Calculated properties

## near-interfacial V_O in an amorphous Al<sub>2</sub>O<sub>3</sub>/InGaZnO<sub>4</sub> bilayer, both layers amorphous, 1.6 Å from interface 2 in a-InGaZnO<sub>4</sub>, coordinated by 2 In and 2 Zn
r²SCAN results
remark: one site in one model; includes a wider rearrangement of the stack; not converged with the cell's size; a lower structure may be missing; the same calculation in HSE06 missed its lab check
defect effective U parameter centered on charge state +1: -0.91 eV

## pristine (101) face of TiO<sub>2</sub> in the anatase structure, ordered monolayer of the alcohol C8H18O (R-OH → RO* + H*, R = octyl, H* on a surface anion), 3.45 molecules/nm², 2 per cell
rev-vdW-DF2 results
remark: protons moved, so the layer isn't quite the equation's product
no. of gauche bonds in tails: 0 per cell
average number of bonds formed with the substrate: 1 per molecule
mean bond length between adsorbate O and surface Ti: 2.04 Å

## strontium- and tin-codoped wurtzite GaN, with 8.33% and 8.33% of cation sites occupied, respectively, zero stress, single Ga<sub>40</sub>Sr<sub>4</sub>Sn<sub>4</sub>N<sub>48</sub> SQS, homogeneous polarization switching via the nonpolar h-BN-like phase
r2SCAN+rVV10 results
remark: this method missed its lab check; real films switch at far lower fields
E<sub>c</sub> (intrinsic, max. path slope, forward): 39.0 MV/cm
intrinsic switching field from the maximum slope of the energy path, backward: 36.2 MV/cm

## α-Al<sub>2</sub>O<sub>3</sub> (0001), clean surface, ligand transfer O* + COCl2 → O-COCl* + Cl*, which hands Cl to a top Al atom (originally bonded to 3 O), surface unit cell of 1.37 nm²
r2SCAN+rVV10 results
zero-point correction to the activation barrier from the adsorbed state: -0.04 eV
ZPE correction to E<sub>TS</sub> (referenced to separated reactants): 0.00 eV
zero-point vibrational energy correction to the adsorption energy before reaction: 0.04 eV
zero-point energy correction to the reaction energy, from separated reactants to product: 0.04 eV

## amorphous SiO<sub>2</sub> with 4.1×10¹⁴ OH/cm², reaction O-H* + Ru(tmm)(CO)3 → O-Ru(CO)3(tmm·H)* (Ru(tmm)(CO)3 = tricarbonyl(trimethylenemethane)ruthenium) at a full inhibitor layer of trimethoxy(phenyl)silane (bound by SiPh(OMe)3 + H* → SiC8H11O2* + CH4O; 2.1 per nm²), 1.45 nm² surface unit cell
r2SCAN+rVV10 results
remark: not checked against measurements; one patch of a glass that a learned potential made; the slab has a lower form
TS energy relative to separated reactants: 1.02 eV
ΔE‡ (from the adsorbed state): 1.70 eV
ΔE<sub>TS</sub>, inhibited minus uninhibited surface, each at its best site: 0.85 eV
reaction energy from the separated reactants to the adsorbed products: -0.03 eV

## monoclinic hafnium(IV) oxide [P2<sub>1</sub>/c, no. 14], nitrogen–nitrogen complex (N<sub>O</sub>–N<sub>O</sub>), charge +2, spin 1, on the O site with 3 Hf at a mean 2.08 Å and the O site with 3 Hf at a mean 2.08 Å, about C1 symmetry, nucleus: N with 1 N at 1.27 Å and 3 Hf at 2.26 to 2.35 Å, part of the defect, 1.27 Å from the atom with the most spin
HSE06 results
nitrogen-14 hyperfine interaction tensor eigenvalue closest to zero: -9.65 MHz
intermediate-magnitude principal value of the ¹⁴N hyperfine tensor: 12.3 MHz
¹⁴N hyperfine A-tensor eigenvalue with the largest absolute value: 27.3 MHz
core spin-polarisation contribution to the ¹⁴N Fermi contact term: -18.9 MHz

## Ga-substituted 3C-SiC (F-43m) at a doping level of 1.5×10²¹ atoms/cm³ (3.12% of C lattice positions), periodically doped with neutral impurities, r2SCAN cell parameters from before doping, excluding SOC
r²SCAN results
remark: not checked against measurements; the valence band edge is ill-defined
computed mean energy of the majority-spin Ga p level in the gap (above the valence band edge): 0.75 eV
computed bottom of the majority-spin Ga p level in the gap (above the valence band edge): 0.41 eV
computed top of the majority-spin Ga p level in the gap (above the valence band edge): 1.01 eV
occupation of the majority-spin Ga-p level between the VBM and CBM: 100 %
share on Ga of the majority-spin Ga p level in the gap: 29 %

## pair of neutral Ge and In atoms in vacuum, classical trajectories on the repulsive branch of the lowest potential curve found, at the stated c.m. energy
scalar-relativistic ωB97M-V results
remark: not checked against measurements
diffusion cross section at 100 eV: 4.51 Å²
diffusion cross section at 300 eV: 2.92 Å²
diffusion cross section at 1000 eV: 1.61 Å²

## rhombohedral germanium(II) telluride, manganese interstitial
r2SCAN+rVV10 with HSE06 band edges results
remark: a lower state may be missing; this method missed its lab check on levels
E<sub>ZPL</sub> (electron capture, initial charge +2): 0.37 eV
Franck-Condon shift d<sub>FC</sub> for capture of an electron by a center of charge +2: 0.13 eV
mean energy of the phonons coupled to electron capture by a center of charge +2: 12 meV
Huang–Rhys factor (lower bound) for electron capture in the +2 charge state: 10.7
classical energy barrier to non-radiative electron capture by the defect in charge state +2: 0.11 eV
emission linewidth at 300 K for electron capture by the +2 charge state: 0.20 eV

## CHC adlayer on the Si-terminated (10-11) surface of hexagonal MoSi<sub>2</sub>, 1.07 nm² surface supercell
rev-vdW-DF2 results
remark: not checked against measurements; lies above a mixture of thinner and denser layers in rev-vdW-DF2
E<sub>form</sub> per adsorbate (mean, 5.6 nm⁻², reference states CH<sub>4</sub>(g), H<sub>2</sub>(g)): 2.93 eV

## NiAs-type IrSn
PBEsol + Boltzmann transport with electron-phonon scattering results
remark: the same calculation in r2SCAN missed its lab check
electron-phonon resistivity at 295 K along [100]: 7.69 μΩ cm
electrical resistivity due to phonon scattering at 295 K, current along c: 16.8 μΩ cm
electron-phonon resistivity ρ<sub>e</sub>-ph at 295 K (inverse of the orientationally averaged conductivity): 9.40 μΩ cm
λ<sub>mfp</sub> at 295 K, from ρλ/ρ<sub>e</sub>-ph: 11.3 nm

## Ir/Ir(111), single adatom at a B-type step with alternating Ir and Ti edge atoms
r2SCAN+rVV10 results
remark: this method missed its lab check on metal adatoms; the added element's arrangement is assumed; one such structure, met by chance
atomic adsorption energy with respect to the isolated atom, once incorporated into or reconstructing the surface: -7.140 eV

## Si3Ge (P-4m2) with As on 4.17% of the Si sites (1.5×10²¹ cm⁻³), ordered alloy, periodic array of neutral dopants, site beside 2 Si and 2 Ge, at the undoped r2SCAN lattice, site symmetry mm2, no spin-orbit coupling
TASK on r2SCAN geometries results
remark: the same calculation in HSE06 missed its lab check; another form is close in energy, and other methods may prefer it
free-carrier optical mass for light polarised along c (rigid-band host, equal electron concentration): 0.487 m_0
optical effective mass for E ⊥ c (pure host, rigid bands, equal electron count): 0.438 m_0

## ZnInGaO<sub>4</sub> (IGZO) [R3m, no. 160], iron at the gallium position
DD-RSH-CAM results
remark: less sure for a partly filled d or f shell; the host's gap may be too wide; this method missed its lab check
(0/+) level relative to the valence band maximum: 1.24 eV
(0/+) level's depth below the conduction band minimum: 3.23 eV

## gaseous RuOF⁻, quintet, anion of: fluorooxoruthenium
ωB97X-D3(BJ) results
remark: a ground state's spin is unsure
ZPE correction: 0.096 eV

## gas-phase dissociative electron attachment e⁻ + Hf(NEt2)2 → Hf(NEt2) + NEt2⁻
PBE0-D3(BJ)//ωB97X-D3(BJ) results
remark: not checked against measurements
thermodynamic threshold (T = 0 K): 3.05 eV